Calculated properties

[r²SCAN] Cu (Fm-3m), Cl-P pair (Cl on Cu's site and P on Cu's site), 108-site supercell, 4.59 Å apart, on lattice sites 4.37 Å apart, sharing 2 host neighbours: minimum P-Cu distance = 2.49 Å, displacement of P from the ideal lattice site = 0.02 Å